At the LAK on r2SCAN geometries level, an O atom (bonded to 2 Ga and 1 Zn; 2.03 Å from the defect) at an O vacancy with one H 3.1 Å away (charge -1; as H on metal; the missing O was bonded to 2 Ga and 1 Zn; the metals nearest to the vacant site are In at 1.8 Å, Zn at 2.1 Å, Ga at 2.7 Å, In at 3.0 Å and Ga at 3.1 Å) in amorphous mixed oxide of indium, gallium and zinc in the atomic proportions 1:1:2 (remark: such values missed their lab check; a learned potential made the glass; it may ionize in a larger cell; metals trap two of the electrons, and in HSE06 such forms are almost never as stable as charge +1) shows a quadrupole coupling C_Q of ¹⁷O of 3.85 MHz.
According to LAK with a full core hole on r2SCAN geometries, an O atom (neighbours In at 2.12 Å (which has 5 O), In at 2.13 Å (5 O), Ga at 2.20 Å (5 O), In at 2.38 Å (6 O); 2.22 Å from the defect) at an O vacancy (charge +2; the missing O was bonded to 4 In; nearest metals In at 2.2 Å, In at 2.3 Å, In at 2.3 Å, In at 2.5 Å and In at 3.6 Å) in amorphous In-Ga mixed oxide with a molar In-to-Ga ratio of 2:1 (remark: such values missed their lab check; a learned potential made the glass) has a shift of the onset of the O K-edge absorption (relative to the same atom without the defect) of 0.02 eV and a shift of the centroid of the O K-edge absorption (relative to the same atom without the defect) of -0.96 eV.